compound & space group & system & theory & remark & transverse orbital magnetoresistance Δρ/ρ (averaged over three axes, with field times mean free path at 100 T nm) [%] & transverse orbital magnetoresistance Δρ/ρ (averaged over three axes, with field times mean free path at 1000 T nm) [%] & longitudinal orbital magnetoresistance Δρ/ρ (averaged over three axes, with field times mean free path at 100 T nm) [%] & longitudinal orbital magnetoresistance Δρ/ρ (averaged over three axes, with field times mean free path at 1000 T nm) [%] \\
\hline
RhScGe & P$\bar{6}$2m & relaxed using the r2SCAN functional & HSE06 + Boltzmann transport with a constant mean free path & not checked against measurements & 1.1 & 45 & 0.64 & 17 \\
L21 SnHfNi$_{2}$ & - & relaxed using the r2SCAN functional & r²SCAN + spin-orbit coupling + Boltzmann transport with a constant mean free path & not checked against measurements & 0.61 & 38 & 0.14 & 2.7 \\
Zn$_{5}$Ba & Cmcm & crystal structure from r²SCAN, lattice constants ordered c < b < a & HSE06 + Boltzmann transport with a constant mean free path & not checked against measurements & 3.8 & 76 & 1.4 & 23 \\
Al$_{2}$Zn$_{2}$Ca & I4/mmm & relaxed using the r2SCAN functional & HSE06 + Boltzmann transport with a constant mean free path & not checked against measurements & 1.3 & 33 & 0.68 & 13 \\
D019 Ir$_{3}$Mo & - & relaxed using the r2SCAN functional & PBEsol + Boltzmann transport with a constant mean free path & not checked against measurements & 0.86 & 29 & 0.20 & 4.6 \\
MoB & I41/amd & r2SCAN structure & r²SCAN + spin-orbit coupling + Boltzmann transport with a constant mean free path & not checked against measurements & 1.1 & 38 & 0.59 & 17 \\
W$_{2}$As$_{3}$ & C2/m & crystal structure from r²SCAN, cell edges b, c, a in order of increasing length & HSE06 + Boltzmann transport with a constant mean free path & not checked against measurements & 1.9 & 68 & 1.1 & 29 \\
Sn$_{2}$Au$_{7}$Rb$_{4}$ & R$\bar{3}$m & relaxed using the r2SCAN functional & r²SCAN + spin-orbit coupling + Boltzmann transport with a constant mean free path & not checked against measurements & 1.4 & 36 & 0.93 & 27 \\
YCI & C2/m & r2SCAN structure, axes b < a < c & r²SCAN + spin-orbit coupling + Boltzmann transport with a constant mean free path & not checked against measurements; without dispersion, so weakly bound layers or chains may lie too far apart & 1.7 & 57 & 1.1 & 25 \\
L12 AgPt$_{3}$ & - & relaxed using the r2SCAN functional & PBEsol + Boltzmann transport with a constant mean free path & not checked against measurements & 2.7 & 55 & 1.2 & 20 \\
Ni$_{4}$Ti$_{3}$ & R$\bar{3}$ & relaxed using the r2SCAN functional & HSE06 + Boltzmann transport with a constant mean free path & not checked against measurements & 2.7 & 58 & 1.5 & 29 \\
L12 In$_{3}$Y & - & relaxed using the r2SCAN functional & LAK + Boltzmann transport with a constant mean free path & not checked against measurements & 1.5 & 37 & 1.2 & 22 \\
Rh$_{3}$LaSi$_{2}$ & P6/mmm & relaxed using the r2SCAN functional & PBEsol + Boltzmann transport with a constant mean free path & not checked against measurements & 1.6 & 28 & 0.73 & 12 \\
PdLaAs & P6$_{3}$/mmc & relaxed using the r2SCAN functional & LAK + Boltzmann transport with a constant mean free path & not checked against measurements; its Fermi surface is small, so slight doping could change this greatly & 2.5 & 150 & 0.078 & 1.3 \\
φ-AgIn2 & I4/mcm & r2SCAN structure & r²SCAN + Boltzmann transport with a constant mean free path & not checked against measurements & 3.5 & 75 & 2.1 & 33 \\
Ir$_{2}$LaAs$_{2}$ & P4/nmm & relaxed using the r2SCAN functional & HSE06 + Boltzmann transport with a constant mean free path & not checked against measurements & 1.9 & 40 & 0.49 & 12 \\
lithium & Im$\bar{3}$m & relaxed using the r2SCAN functional & PBEsol + Boltzmann transport with a constant mean free path & not checked against measurements & 0.002 & 0.13 & 0.001 & 0.10 \\
RuHfSi & P$\bar{6}$2m & relaxed using the r2SCAN functional & HSE06 + Boltzmann transport with a constant mean free path & not checked against measurements & 1.7 & 57 & 0.69 & 13 \\
hexagonal AlPdY & P$\bar{6}$2m & relaxed using the r2SCAN functional & HSE06 + Boltzmann transport with a constant mean free path & not checked against measurements & 2.7 & 59 & 1.4 & 25 \\
half-Heusler SnAuMg & - & relaxed using the r2SCAN functional & PBEsol + Boltzmann transport with a constant mean free path & not checked against measurements & 0.65 & 23 & 0.72 & 19 \\
PdIrB & Fdd2 & DFT-r2SCAN optimised structure, c$_{0}$ < a$_{0}$ < b$_{0}$ & r²SCAN + Boltzmann transport with a constant mean free path & not checked against measurements & 1.7 & 50 & 0.99 & 22 \\
B2 CdLu & - & relaxed using the r2SCAN functional & r²SCAN + Boltzmann transport with a constant mean free path & not checked against measurements & 1.4 & 24 & 0.24 & 4.4 \\
Ni$_{2}$GeP & Pbcm & crystal structure from r²SCAN, lattice constants ordered c < b < a & r²SCAN + Boltzmann transport with a constant mean free path & not checked against measurements & 4.6 & 82 & 2.5 & 31 \\
InPd$_{2}$La & P6$_{3}$/mmc & relaxed using the r2SCAN functional & HSE06 + Boltzmann transport with a constant mean free path & not checked against measurements & 2.5 & 42 & 1.5 & 18 \\
Sn$_{2}$Cu$_{2}$La & P4/nmm & relaxed using the r2SCAN functional & r²SCAN + spin-orbit coupling + Boltzmann transport with a constant mean free path & not checked against measurements & 4.0 & 71 & 2.0 & 28 \\
magnesium plumbide & Pnma & relaxed using the r2SCAN functional, b the shortest axis and c the longest & LAK + Boltzmann transport with a constant mean free path & not checked against measurements & 3.3 & 71 & 1.2 & 12 \\
BaPt5 & P6/mmm & r2SCAN structure & r²SCAN + spin-orbit coupling + Boltzmann transport with a constant mean free path & not checked against measurements & 2.3 & 60 & 0.73 & 11 \\
ZnLi$_{2}$Ge & P6$_{3}$/mmc & relaxed using the r2SCAN functional & r²SCAN + spin-orbit coupling + Boltzmann transport with a constant mean free path & not checked against measurements & 2.5 & 61 & 0.16 & 2.0 \\
SrAlGe & P-6m2 & r2SCAN structure & PBEsol + Boltzmann transport with a constant mean free path & not checked against measurements; the lattice has imaginary phonons at 295 K in one or more functionals & 0.48 & 22 & 0.31 & 15 \\
LaZn4 & Cmcm & r2SCAN structure, axes c < a < b & r²SCAN + Boltzmann transport with a constant mean free path & not checked against measurements & 3.0 & 55 & 1.3 & 18 \\
CoZr$_{6}$As$_{2}$ & P$\bar{6}$2m & relaxed using the r2SCAN functional & PBEsol + Boltzmann transport with a constant mean free path & not checked against measurements & 1.8 & 47 & 1.1 & 23 \\
Al$_{4}$NiLu & Cmcm & after r2SCAN structural relaxation, unit cell with a < c < b & r²SCAN + spin-orbit coupling + Boltzmann transport with a constant mean free path & not checked against measurements & 2.7 & 53 & 1.6 & 25 \\